[BEEF-vdW] Zr₃N₄ (trizirconium tetranitride) (R-3m), neutral missing Zr atom (VZr) (6-fold site), 28-atom supercell (remark: doubtful: the moment doesn't fit the electron count, so bands are partly filled on this k-mesh): total magnetic moment per cell = 2.585 Bohr magnetons, largest on-site spin moment = 0.197 Bohr magnetons